Within LDA, orthorhombic In2GaAlN4 in Amm2 is found to have a theoretical smallest direct gap of 0.733 eV.
Within PBEsol, monoclinic AlW5 in C2/m is found to have a theoretical electronic band gap of 0.00 eV.